Simulation summary

| crystal | space group | functional | energy of formation [eV per atom] |
|---|---|---|---|
| HfPt3S3Se5 | Pm, #6 | rev-vdW-DF2 | -0.67 |
| MgBe2ZnSe3S | Cm | PET-OMat-S (machine-learned potential) | -0.88 |